{"compound": "Cd4ZnSe2Te3 (010)", "space_group": "Imm2, No. 44", "system": "4.4 Å film", "method": "DFT-PBEsol", "E_surf [J m⁻²]": 0.26}
{"compound": "intermetallic ScNbRuRh", "space_group": "F-43m, No. 216", "system": "neutral Nb antisite on the Rh site (Nb_Rh), 32-atom cell, from the pure elements", "method": "hybrid DFT (HSE06)", "remark": "doubtful: it includes the strain energy of another functional's geometry", "defect formation enthalpy ΔHf [eV]": 0.60}